Calculated properties

gas-phase reaction Sb(SiMe3)3 + NH3 → Sb(SiMe3)2(NH2) + SiHMe3 / transition-state theory on r²SCAN-D4//PBE0-D3(BJ) (remark: not checked against measurements; the barrier from the reactants' complex may be much higher) / log10 of the rate per molecule in s⁻¹ at a co-reactant partial pressure of 100 Pa and 200 °C: -21.3 / log10 of the rate per molecule in s⁻¹ at a co-reactant partial pressure of 100 Pa and 300 °C: -17.1 / log10 of the rate per molecule in s⁻¹ at a co-reactant partial pressure of 100 Pa and 400 °C: -14.1
amorphous In-Ga-Zn-O (In:Ga:Zn = 1:1:2), In atom (with a share of the trapped electrons; neighbours O at 2.10, 2.21, 2.22 and 2.64 Å; nearest metal Zn at 2.60 Å; 1.75 Å from the defect) at an O vacancy holding one H (charge -1; as H on metal; the missing O was bonded to 2 Ga and 1 Zn; nearest metals In at 1.8 Å, Zn at 2.1 Å, Ga at 2.7 Å, In at 3.0 Å and Ga at 3.1 Å) / r²SCAN ΔSCF (remark: not checked against measurements; a learned potential made the glass; it may ionize in a larger cell; metals trap two of the electrons, and in HSE06 such forms are almost never as stable as charge +1; without the cell's charged background, about 0.2 eV higher per unit of positive charge) / In 3d binding energy relative to the average for indium in the defect-free film: -0.61 eV
zinc-blende GaP (F-43m), vacancy of Ga next to a vacancy of P, charge -3, spin 1/2, about Cs symmetry, nucleus: Ga with 3 P at 2.39 to 2.41 Å, with the most spin / HSE / ∫(ρ↑ − ρ↓) dV over the atom's Voronoi cell: 0.416 electrons / l = 0 projected spin population in the atom's PAW sphere: 0.151 electrons / PAW-sphere p spin population of the atom: 0.182 electrons / d-projected spin magnetization within the atom's PAW sphere: -0.002 electrons
cubic BAs (F-43m), Mo on B's site, charge -1, no free-carrier scattering, 1e20 defects/cm³ / r²SCAN + T-matrix and Boltzmann transport (remark: this method missed its lab check on dopants that give free carriers) / mean phonon-defect scattering rate at 1.5 THz (force-constant perturbation only): 0.34 ns⁻¹ / mean phonon-defect scattering rate at 2 THz (force-constant perturbation only): 1.1 ns⁻¹ / mean phonon-defect scattering rate at 3 THz (force-constant perturbation only): 7.6 ns⁻¹ / mean phonon-defect scattering rate at 4 THz (force-constant perturbation only): 130 ns⁻¹ / mean phonon-defect scattering rate at 6 THz (force-constant perturbation only): 78 ns⁻¹ / mean phonon-defect scattering rate at 8 THz (force-constant perturbation only): 39 ns⁻¹